an O vacancy with added 2 H near the interface of amorphous SiO2 on amorphous InGaZnO4, 1.6 Å into the amorphous SiO2 from interface 1 by r²SCAN (remark: one site in one model; includes a wider rearrangement of the stack; its depth differs with its charge; not checked against measurements) => total energy gain from adding 2 free H atoms, charge state +2 throughout 5.92 eV, binding energy of 2 H relative to free atoms (positive = bound), with the Fermi level at the conduction band minimum of amorphous InGaZnO₄ 5.92 eV